{"compound": "BaMg2Zn2", "space_group": "#139", "method": "r2SCAN", "mean Ba Bader volume [Å³]": 29.3, "mean Mg Bader volume [Å³]": 12.2, "mean Zn Bader volume [Å³]": 38.1}
{"compound": "Zr2Te3", "space_group": "#15", "method": "r2SCAN+rVV10", "mean Zr Bader volume [Å³]": 15.7, "mean Te Bader volume [Å³]": 36.3}
{"compound": "MgPd4Zn5", "space_group": "#123", "method": "r2SCAN", "mean Mg Bader volume [Å³]": 6.1, "mean Pd Bader volume [Å³]": 17.2, "mean Zn Bader volume [Å³]": 14.0}
{"compound": "Sr6Ag3Zn", "space_group": "#11", "method": "r2SCAN", "mean Sr Bader volume [Å³]": 28.6, "mean Ag Bader volume [Å³]": 51.6, "mean Zn Bader volume [Å³]": 46.4}